Simulation summary

CsNaCdO2 (C2/m) by DFT-HSE06 => mean Cs-site bond distance (CN = 5) 3.185 angstrom